Computed values

Compound  Symmetry  System  Theory  Remark  Result
W2MoO9  P-3m1  +1.6% uniaxial strain along [0001], other dimensions held  DFT (PBEsol)  doubtful: the gap is so narrow that the bands may be inverted  harmonic mean of the directional hole effective masses 1.705 mₑ
PbAl2TiO6  I-42m  -  DFT (PBEsol)  doubtful  harmonic mean of the directional hole effective masses 0.778 mₑ
KRbAu2O4  Amm2  -  DFT (PBEsol)  doubtful  harmonic mean of the directional hole effective masses 2.123 mₑ
beta-trisilicon tetranitride  -  -3% uniaxial strain along [1-100]  PBEsol+D3(BJ)  -  harmonic mean of the directional hole effective masses 0.982 mₑ; strain energy 8.978 meV/atom; σ (uniaxial, tension positive) -8.861 GPa
Cs2ZrBr3I3  R3m  +2% biaxial strain in the (0001) plane  r2SCAN meta-GGA  -  harmonic mean of the directional hole effective masses 0.908 mₑ; strain energy 1.795 meV/atom; average in-plane normal stress (+ tensile, − compressive) 0.355 GPa
GeSi7  Cm  -  DFT (PBEsol)  -  harmonic mean of the directional hole effective masses 0.203 mₑ
ZnSnO3 (zinc tin trioxide)  R32  -  DFT (PBEsol)  -  harmonic mean of the directional hole effective masses 1.654 mₑ
Pb2LaNbO6  Pmm2  -1% uniaxial strain along [001]  DFT (PBEsol)  doubtful  harmonic mean of the directional hole effective masses 0.944 mₑ
LiNbS3  R3c  -  DFT (PBEsol)  -  harmonic mean of the directional hole effective masses 0.632 mₑ
LaScTe3  P3m1  on the lattice of LaAlTe3  DFT-LDA  -  harmonic mean of the directional hole effective masses 0.680 mₑ
CsPbClI2  Pmmm  -  DFT (PBEsol)  -  harmonic mean of the directional hole effective masses 0.439 mₑ; shear modulus (VRH average) 6.02 GPa; aggregate Young's modulus Y (VRH) 16.24 GPa; VRH Poisson's ratio 0.350; vL (polycrystal) 2.293 km s⁻¹
ordered Sc0.8In0.2N  C2/m  -1.5% uniaxial strain along [010], other dimensions held  DFT (PBEsol)  -  harmonic mean of the directional hole effective masses 0.505 mₑ; strain energy 3.446 meV/atom; σ (uniaxial, tension positive) -6.548 GPa
Ga2Al2GeO8  C2/m  +1% uniaxial strain along [010], other dimensions held  DFT (PBEsol)  -  harmonic mean of the directional hole effective masses 2.831 mₑ; strain energy 1.153 meV/atom; σ (uniaxial, tension positive) 3.736 GPa
α-sodium metaaluminate  -  +1% uniaxial strain along [1-100], other dimensions held  DFT (PBE)  doubtful  harmonic mean of the directional hole effective masses 2.327 mₑ
HfSSe  -  2D sheet, +2.25% biaxial strain in its plane  rSCAN  -  harmonic mean of the directional hole effective masses 0.238 mₑ; strain energy 11.19 meV/atom; average in-plane stress (tensile positive) 1.997 N/m
Si6GeC5  P31m  +3% uniaxial strain along [11-20]  r2SCAN meta-GGA  -  harmonic mean of the directional hole effective masses 0.512 mₑ; σ (uniaxial, tension positive) 11.46 GPa
Ag3Cl2Br  P-6m2  -  PBE+D3(BJ)  doubtful  harmonic mean of the directional hole effective masses 1.334 mₑ
GeO2  Pnma  -  DFT (PBE)  doubtful  harmonic mean of the directional hole effective masses 3.651 mₑ
SrPbTi2O6  Pmm2  -  WC  doubtful  harmonic mean of the directional hole effective masses 1.433 mₑ
Ba2TiSnO6  P4/mmm  -1% biaxial strain in the (110) plane  DFT (PBE)  doubtful  harmonic mean of the directional hole effective masses 1.137 mₑ
CdZnGe2O6  R3  -  DFT (PBEsol)  doubtful  harmonic mean of the directional hole effective masses 2.395 mₑ
LiHNb2O6  R3  at 6 GPa  TPSS  -  harmonic mean of the directional hole effective masses 1.633 mₑ
jadeite (NaAlSi2O6)  C2/c  +1.5% biaxial strain in the (001) plane, other dimensions held  DFT (PBE)  -  harmonic mean of the directional hole effective masses 2.614 mₑ; strain energy 3.664 meV/atom; average in-plane normal stress (+ tensile, − compressive) 3.986 GPa
WMoSe2Te2  P3m1  +0.75% uniaxial strain along [11-20]  DFT-LDA  -  harmonic mean of the directional hole effective masses 1.071 mₑ